Calculated properties

crystal	space group	system	theory	remark	result
Mg/Ti co-substituted AlN in the layered hexagonal phase, kept flat, with cation-site fractions of 8.33% and 8.33%, respectively	-	clamped to the wurtzite phase's (0001) plane at -2% biaxial strain, one quasi-random Al40Mg4Ti4N48 cell	DFT-r2SCAN	not checked against measurements	energy referenced to the wurtzite film 481.2 meV per formula unit
hydroxylated ZnO(10-10) surface of wurtzite with 3.0 terminal OH, 3.0 bridging OH and 3.0 H2O molecules per nm²	-	surface O atom (bonded to 3 Zn, and to B of the adsorbate; 1.5 Å below the adsorbate-free surface's top heavy atom) beside the adsorbed product of the step O-H* + BCl3 → O-BCl2* + HCl, coverage 0.75 per nm²	HSE06 ΔSCF on r²SCAN+rVV10 geometries	its lab check passed, but had no case like this; the product may have lower forms	O 1s BE (vs. E_vac of the adsorbate-free surface, one-point calibration to experiment) 536.29 eV; O 1s relative binding energy (substrate line set to zero) 1.34 eV
amorphous indium gallium zinc oxide with an atomic ratio of In:Ga:Zn = 3:2:1	-	O atom (neighbours Ga at 1.81 Å (which has 4 O), In at 2.14 Å (6 O), In at 2.21 Å (5 O); 3.12 Å from the defect) at an O vacancy (charge 0; the missing O was bonded to 1 In, 1 Ga and 2 Zn; nearest metals Ga at 1.7 Å, Zn at 2.0 Å, In at 2.4 Å, Zn at 2.5 Å and Ga at 3.2 Å)	HSE06 on r²SCAN geometries	such values missed their lab check; a learned potential made the glass	¹⁷O C_Q 5.54 MHz; asymmetry η_Q of the quadrupole coupling tensor 0.82
clean Mo(110)	-	band of the rock of CH3 bonded to Mo and Si (the lower in wavenumber of 2 such; 3 modes per cell) at the reacting site before the step F* + SiMe3* → SiMe3F (earlier: SiMe3F dissociates at its bond to F), 1.1 nm² cell	r²SCAN+rVV10	such values missed their lab check in r2SCAN+rVV10	harmonic vibrational frequency (intensity-weighted average) 743 cm^-1; harmonic frequency with H replaced by D 564 cm^-1
Pca2_1 Hf0.5Zr0.5O2(001) ferroelectric capacitor with Si-terminated CoSi2(001) electrodes under short-circuit boundary conditions	-	8 cation planes thick, ordered alloy, fluorite-type CoSi2 strained to fit the film, abrupt single-domain model, polarization counted from cubic fluorite, with 1/2 O removed and 1/2 F added for each outermost cation at its top interface	LDA on r²SCAN+rVV10 geometries	not checked against measurements; the electrode is strained by up to 5.1%	difference in average electron barrier height of the two interfaces (polarization up minus down) 0.34 eV; energy difference between the two polarisation directions (upward minus downward) -0.11 J m-2
amorphous In-Ga-Zn oxide (In:Ga:Zn = 1:3:6)	-	random O atom, defect-free	LAK with a full core hole on r²SCAN geometries	such values missed their lab check; a learned potential made the glass	7-site mean of the normalised first moment M_1/M_0 of the O K-edge XAS for absorbers bonded to 1 In, 1 Ga and 2 Zn (528–548 eV integration window, 1 eV broadening, calibrated against the measured ZnO peak) 538.53 eV; normalized first moment of the O K-edge XAS (528 to 548 eV, 1 eV broadening, aligned to the measured ZnO peak), averaged across the 3 sites with bonds to 1 In and 2 Zn 538.21 eV; normalized first moment of the O K-edge XAS (528 to 548 eV, 1 eV broadening, aligned to the measured ZnO peak), averaged across the 6 sites with bonds to 1 In and 3 Zn 538.58 eV; center of gravity of the O K-edge absorption from 528 to 548 eV (mean of the 3 sites coordinated to 4 Zn, 1 eV broadening, energy scale calibrated to the measured ZnO peak) 538.54 eV
amorphous As2Se3	-	reaction As-Se + NH3 → As-NH2 + H-Se of one molecule with one As-Se bond, at one 2.5 Å bond picked as typical, with the attacked As bonded to 3 Se, and the leaving Se to 2 As at an angle of 88° to the bond	rev-vdW-DF2 on r²SCAN+rVV10 geometries	barely checked against measurements; a learned potential made the glass; probably about 0.2 eV too low, to judge by coupled cluster on molecules; the attacked bond doesn't fully break	saddle-point energy (isolated molecule + pristine glass taken as zero) 1.15 eV; activation energy E_a from the lowest-energy pre-reaction state at the bond 1.10 eV
a-GaZnO (Ga:Zn = 2:1)	-	O atom (neighbours Ga at 1.83 Å (which has 4 O), Zn at 1.86 Å (4 O), Zn at 1.95 Å (4 O)), defect-free, quenched sample 6, 1 eV broadening, energy scale calibrated to ZnO's measured peak	r²SCAN with a full core hole	such values missed their lab check; a learned potential made the glass	leading-edge position of the O K-edge XAS at σ_abs = 0.25 Mb 532.20 eV; absorption-weighted mean photon energy ⟨E⟩ at the O K edge from 528 to 548 eV 538.84 eV; O K-edge XAS peak position (1st of 3 peaks) 533.7 eV; O K-edge absorption peak energy (2nd of 3 peaks) 536.0 eV; O K-edge photoabsorption peak location (no. 3 of 3) 538.4 eV
Ga7AlAs8	F-43m, No. 216	Ge substitutional on As, an ordered alloy, on the 16e site with 4 Ga neighbours at a mean 2.46 Å, with the pure elements as reservoirs	r²SCAN with HSE06 band edges	not checked against measurements	midgap formation energy 1.06 eV; ground-state defect charge for E_F − E_V = E_g/2 -1 e
Ni2Al3	P-3m1	Nb migration by the vacancy mechanism, on Ni's site, paired with a vacancy of Ni	PBEsol on r²SCAN geometries	not checked against measurements; an upper bound; activation energies built on it missed their lab check	migration energy in the (001) plane 2.30 eV; upper limit on the migration energy for diffusion in all three dimensions 2.77 eV; E_saddle,max (solute hops) − E_min (solute–vacancy pair) 2.06 eV
clean Co(0001)	-	O atom (bonded to H and C) of intact adsorbed EtCOOH, coverage 1.19 per nm²	PBEsol ΔSCF on r²SCAN+rVV10 geometries	its lab check passed, but had no case like this	O 1s binding energy (referenced to the Fermi level, calibrated to one measured line) 533.54 eV
WSe2	-	Se PKA, 2H polytype, bonded to 3 W, 150-atom cell at 0 K, at r2SCAN+rVV10's lattice, kicked about 3° off the line of one of its bonds, towards that neighbour, 3° from pointing at a bonded neighbour, 46° from the c axis, on a line that passes 0.1 Å from the W atom 2.5 Å ahead, one trajectory after a recoil of 35.7 eV	r²SCAN molecular dynamics	-	E_kin of the PKA at 6.09 fs 31.66 eV; E_kin of the PKA at 8.71 fs 25.05 eV; E_kin of the PKA at 13.79 fs 4.87 eV; E_kin of the PKA at 20.2 fs 2.77 eV; E_kin of the PKA at 27.2 fs 7.35 eV; E_kin of the PKA at 42.1 fs 7.61 eV